At the RPBE level, a (10-17) slab of Pd4Ag3 (R-3m) shows an adsorption energy of whole O2 in RPBE of -0.40 eV.
According to RPBE, a (114) slab of Sr3Ag4Ge4 (Immm) has an adsorption energy of whole O2 in RPBE of -2.44 eV.
At the RPBE level, a (103) slab of Pd13B2 (P-1) shows an adsorption energy of whole O2 in RPBE of -0.75 eV.
According to RPBE, the (100) surface of Ba2Pt5Ge3 (Ibam) has an adsorption energy of whole O2 in RPBE of -2.42 eV.
According to RPBE, a (010) slab of Ag3CdIn (P2_1/m) has an adsorption energy of whole O2 in RPBE of -0.34 eV.
At the RPBE level, the (001) surface of Pd4B (C2/c) shows an adsorption energy of whole O2 in RPBE of -0.50 eV.
At the RPBE level, a (001) slab of epsilon1-copper germanide (Pmmn) shows an adsorption energy of whole O2 in RPBE of -0.38 eV.
According to RPBE, a (111) slab of Sr2Cu3O5 (Cmmm) has an adsorption energy of whole O2 in RPBE of -0.43 eV.
At the RPBE level, a (105) slab of Mn2Pd3 (I4/mmm) shows an adsorption energy of whole O2 in RPBE of -1.39 eV.
At the RPBE level, the (0001) surface of Pt3Be2 (P-3m1) shows an adsorption energy of whole O2 in RPBE of -1.06 eV.